GGA-PBEsol gives GeSi$_{3}$ [P3m1] a calculated band gap E$_{g}$ of 0.3 eV.
r²SCAN predicts that Ir$_{2}$TaTi [P4/mmm] has a calculated band gap E$_{g}$ of 0.0 eV.